Calculated properties

- La2Rh4AlGe3 (P-4m2): r²SCAN states at the Fermi level 0.76 per eV per atom
- AmSe2I2 (No. 2): r2SCAN+rVV10 states at the Fermi level 0.30 per eV per atom
- Sc3Rh2PdSn3 (No. 189): r²SCAN states at the Fermi level 0.25 per eV per atom
- TbMnGe (No. 62): r²SCAN states at the Fermi level 0.51 per eV per atom
- PtCu6Ag (No. 123): r²SCAN states at the Fermi level 0.24 per eV per atom
- Ca3Zn2Ge2 (No. 12): r²SCAN states at the Fermi level 0.36 per eV per atom
- Sc3Co2In (No. 123): r²SCAN states at the Fermi level 0.33 per eV per atom
- Y5MgCu4 (No. 123): r²SCAN states at the Fermi level 0.66 per eV per atom
- HfCu2Ga2 (No. 129): r²SCAN states at the Fermi level 0.36 per eV per atom
- Zr5Ge4 (No. 62): r²SCAN states at the Fermi level 0.40 per eV per atom
- NiPt2Zn (Pmmm): r²SCAN states at the Fermi level 0.41 per eV per atom
- Ce3NiPt2In3 (P-62m): r²SCAN states at the Fermi level 1.47 per eV per atom
- Nb2PdGa (No. 123): r²SCAN states at the Fermi level 0.62 per eV per atom
- NiRh2Ir2 (No. 71): r²SCAN states at the Fermi level 1.16 per eV per atom
- Ta2InB (No. 194): r²SCAN states at the Fermi level 0.23 per eV per atom
- LiPd6Bi (P4/mmm): r²SCAN states at the Fermi level 0.61 per eV per atom